Crystal	Case	Functional	Remark	Mo 3d5/2 XPS peak position on a Fermi-referenced binding-energy scale calibrated with one measured line [eV]	Mo 3d5/2 core-level shift with respect to the substrate line [eV]	Initial-state component of the Mo 3d5/2 binding energy shift with respect to the substrate line [eV]	Core-hole screening contribution to the Mo 3d5/2 BE shift relative to the substrate signal [eV]
bare Mo(110)	surface Mo atom (bonded to 10 Mo, and to S of the adsorbate; 0.1 Å above the adsorbate-free surface's top heavy atom; one of 2 alike) beside intact adsorbed MeSH, coverage 0.89 per nm²	r2SCAN ΔSCF on r2SCAN+rVV10 geometries	its lab check passed, but had no case like this; at best metastable, as a reacted form is lower	227.73	-0.17	-0.06	-0.11